Calculations on Ag3CuCl4 in #121 (+3.6% biaxial strain in the (100) plane, other dimensions held) with HSE yield a mean distance to the nearest neighbour of 2.519 Å, a shortest distance from Ag to its first shell of neighbours of 2.680 Å and a longest distance from Ag to its first shell of neighbours of 2.690 Å.
Calculations on SrLa2TiO6 in #148 (on the lattice of CaLa2TiO6) with HSE yield a mean distance to the nearest neighbour of 2.052 Å and a mean distance from the Sr site to its 6 nearest neighbours of 2.350 Å.
Calculations on ScInSe2 in #38 (on the lattice of PrInSe2) with GGA-PBEsol yield a mean distance to the nearest neighbour of 2.734 Å and a mean distance from the Sc site to its 9 nearest neighbours of 3.071 Å.
With GGA-PBEsol, we obtain for TlGeI3 in #148 (on the lattice of TlSnI3) a mean distance to the nearest neighbour of 2.977 Å and a mean distance from the Ge site to its 6 nearest neighbours of 3.074 Å.
With r²SCAN, we obtain for inverse perovskite Sc3InN (-3.6% uniaxial strain along [110], other dimensions held) a mean distance to the nearest neighbour of 2.365 Å, a shortest distance from Sc to its first shell of neighbours of 2.188 Å and a longest distance from Sc to its first shell of neighbours of 2.227 Å.
With HSE, we obtain for SrCa2NAs in #123 (on the lattice of SrCa2NSb) a mean distance to the nearest neighbour of 2.674 Å and a mean distance from the As site to its 12 nearest neighbours of 3.519 Å.
Calculations on NaHgSbSe4 in #82 (on the lattice of NaHgSbS4) with r²SCAN yield a mean distance to the nearest neighbour of 2.556 Å and a mean distance from the Se site to its 3 nearest neighbours of 2.642 Å.
With r²SCAN+D3(BJ), we obtain for MgZn2Cl6 in #12 (on the lattice of MgCd2Cl6) a mean distance to the nearest neighbour of 2.512 Å and a mean distance from the Zn site to its 6 nearest neighbours of 2.518 Å.
Calculations on Au2SnSSe2 in #36 (on the lattice of Ag2SnSSe2) with r²SCAN yield a mean distance to the nearest neighbour of 2.497 Å and a mean distance from the Au site to its 4 nearest neighbours of 2.675 Å.
With r²SCAN, we obtain for InVO4 in #30 (on the lattice of InNbO4) a mean distance to the nearest neighbour of 1.838 Å and a mean distance from the V site to its 4 nearest neighbours of 1.780 Å.
Calculations on Ni5PTe2 in I4/mmm (on the lattice of Ni5AsTe2) with r²SCAN+rVV10 yield a mean distance to the nearest neighbour of 2.395 Å and a mean distance from the P site to its 12 nearest neighbours of 2.448 Å.
Calculations on TaAu4 in #12 (on the lattice of VAu4) with GGA-PBEsol yield a mean distance to the nearest neighbour of 2.791 Å and a mean distance from the Ta site to its 12 nearest neighbours of 2.837 Å.
Calculations on CaIrRuGe2 in I-4m2 (on the lattice of CaCoRuGe2) with r²SCAN yield a mean distance to the nearest neighbour of 2.559 Å and a mean distance from the Ir site to its 4 nearest neighbours of 2.408 Å.
Calculations on ordered Cd0.25Zn0.75Se0.5Te0.5 in #8 (+3.6% biaxial strain in the (001) plane, other dimensions held) with HSE yield a mean distance to the nearest neighbour of 2.595 Å, a shortest distance from Cd to its first shell of neighbours of 2.717 Å and a longest distance from Cd to its first shell of neighbours of 2.878 Å.
Calculations on RbVBr6 in #12 (on the lattice of CsVBr6) with r²SCAN yield a mean distance to the nearest neighbour of 2.602 Å and a mean distance from the Rb site to its 10 nearest neighbours of 3.774 Å.
Calculations on GaB2N2P in I-4m2 (+2.4% biaxial strain in the (001) plane, other dimensions held) with GGA-PBEsol yield a mean distance to the nearest neighbour of 1.805 Å, a shortest distance from Ga to its first shell of neighbours of 1.943 Å and a longest distance from Ga to its first shell of neighbours of 1.943 Å.
Calculations on MgRuIrGa in #216 (on the lattice of MgRuIrSn) with r²SCAN yield a mean distance to the nearest neighbour of 2.723 Å and a mean distance from the Ga site to its 8 nearest neighbours of 2.723 Å.
With r²SCAN, we obtain for AlN in F-43m (+1.12% shear strain between [110] and [001]) a mean distance to the nearest neighbour of 1.886 Å, a shortest distance from N to its first shell of neighbours of 1.886 Å and a longest distance from N to its first shell of neighbours of 1.896 Å.
Calculations on B2 AuMg (+2.25% biaxial strain in the (001) plane, other dimensions held) with r²SCAN yield a mean distance to the nearest neighbour of 2.876 Å, a shortest distance from Au to its first shell of neighbours of 2.876 Å and a longest distance from Au to its first shell of neighbours of 2.876 Å.
With r²SCAN, we obtain for ordered Al0.75In0.25P0.25As0.25Sb0.5 in #38 (on the lattice of Al3GaPAsSb2) a mean distance to the nearest neighbour of 2.472 Å and a mean distance from the In site to its 4 nearest neighbours of 2.625 Å.
Calculations on paramontroseite VO2 (+3.6% shear strain between [001] and [100]) with r²SCAN yield a mean distance to the nearest neighbour of 1.845 Å and a longest distance from O to its first shell of neighbours of 2.112 Å.
With r²SCAN, we obtain for Si13C in I-4m2 (on the lattice of Ge13C) a mean distance to the nearest neighbour of 2.381 Å and a mean distance from the Si site to its 4 nearest neighbours of 2.409 Å.
With r²SCAN, we obtain for Nb2Pd in #69 (+1% biaxial strain in the (100) plane, other dimensions held) a mean distance to the nearest neighbour of 2.800 Å, a shortest distance from Nb to its first shell of neighbours of 2.800 Å and a longest distance from Nb to its first shell of neighbours of 3.156 Å.
Calculations on Ga5N2As2Sb in #160 (+2% biaxial strain in the (0001) plane, other dimensions held) with r²SCAN yield a mean distance to the nearest neighbour of 2.201 Å, a shortest distance from As to its first shell of neighbours of 2.385 Å and a longest distance from As to its first shell of neighbours of 2.487 Å.
Calculations on HfSe in #109 (on the lattice of HfS) with r²SCAN yield a mean distance to the nearest neighbour of 2.599 Å and a mean distance from the Se site to its 6 nearest neighbours of 2.601 Å.
Calculations on HfSH2 in #160 (on the lattice of HfSeH2) with HSE yield a mean distance to the nearest neighbour of 2.158 Å and a mean distance from the S site to its 14 nearest neighbours of 2.867 Å.
With r²SCAN, we obtain for TiRh2In in #225 (on the lattice of MgRh2In) a mean distance to the nearest neighbour of 2.725 Å and a mean distance from the Ti site to its 8 nearest neighbours of 2.725 Å.
With r²SCAN, we obtain for MnP-type NiSi in Pnma (+2.25% uniaxial strain along [010], other dimensions held) a mean distance to the nearest neighbour of 2.273 Å, a shortest distance from Ni to its first shell of neighbours of 2.273 Å and a longest distance from Ni to its first shell of neighbours of 2.727 Å.
With r²SCAN, we obtain for Ca3AlO in #221 (-1% uniaxial strain along [110]) a mean distance to the nearest neighbour of 2.600 Å.
Calculations on ScTiPt4Al2 in #123 (on the lattice of ScTiNi4Al2) with r²SCAN yield a mean distance to the nearest neighbour of 2.554 Å and a mean distance from the Pt site to its 14 nearest neighbours of 2.738 Å.
With r²SCAN, we obtain for ScGa2AlN4 in P-4m2 (-3% biaxial strain in the (110) plane, other dimensions held) a mean distance to the nearest neighbour of 1.918 Å, a shortest distance from N to its first shell of neighbours of 1.868 Å and a longest distance from N to its first shell of neighbours of 2.033 Å.
Calculations on CaZnSi in #74 (on the lattice of CaAlSi) with GGA-PBEsol yield a mean distance to the nearest neighbour of 2.862 Å and a mean distance from the Zn site to its 6 nearest neighbours of 2.711 Å.